| formula | symmetry | theory | electronic contribution to the dielectric constant | ionic part of the relative permittivity | refractive index n | optical anisotropy Δn | sub-bandgap reflectance | electronic polarizability [Å³ per formula unit] |
|---|---|---|---|---|---|---|---|---|
| Cs2Pb(NO3)2Cl2 | I41/amd | DFT-r2SCAN | 3.00 | 10.8 | 1.73 | 0.061 | 0.072 | 25.6 |